DFT results

With PBE, we obtain for GaBSbP [#24] a density of 5.007 g/cc, a nearest-neighbor distance averaged over all atoms of 2.204 angstrom, a unit-cell parameter a of 5.298 angstrom, a b of 5.339 angstrom, a lattice parameter c of 10.94 angstrom and an avg. distance from P to its 4 NNs of 2.193 angstrom.